DFT results

1. gas-phase reaction IrBr3 + NH3 → IrBr2(NH2) + HBr: ωB97M(2)//PBE0-D3(BJ) (remark: not checked against measurements; a ground state's spin is unsure) enthalpy change of the reaction at 298 K 8.2 kJ/mol
2. gas-phase reaction TaI5 + SiH4 → TaHI4 + SiH3I: PBE0-D3(BJ) (remark: not checked against measurements) enthalpy change of the reaction at 298 K 25.8 kJ/mol, ΔS of reaction at T = 298 K and p = 1 bar 31 J/(mol K)